Computed values

monoclinic NbTe2 (C2/m) was studied in rev-vdW-DF2, where its total magnetic moment per atom equals 0.0 μ_B/atom.

Within r2SCAN, VMnFe₄Si₂ (P4/mmm) is found to have a total magnetic moment per atom of 0.0 μ_B/atom.

CuTiPS₅ (P1̄) was studied in HSE06+D3, where its total magnetic moment per atom equals 0.0 μ_B/atom.

Within r2SCAN, RuRh₃₆Sn₂₃ (R3) is found to have a total magnetic moment per atom of 0.1 μ_B/atom.

La3SnN2 (Pmmn) was studied in HSE06, where its total magnetic moment per atom equals 0.0 μ_B/atom.

Within r2SCANh, Bi₈Ga₁₆WS₃₁ (P1) is found to have a total magnetic moment per atom of 0.1 μ_B/atom.

CdC4N2H14Br4 (P21/c) was studied in r2SCAN+D4, where its total magnetic moment per atom equals 0.0 μ_B/atom.

WZn₃ (Pm3̄m) was studied in r2SCAN, where its total magnetic moment per atom equals 0.0 μ_B/atom.